## tetragonal NaAgGaAlO₄ [I-4]
DFT-LDA results
remark: doubtful: it includes the strain energy of another functional's geometry
enthalpy of mixing ΔH_mix from the I-4 end members Ag₂GaAlO₄ and Na₂GaAlO₄: 1.216 meV/atom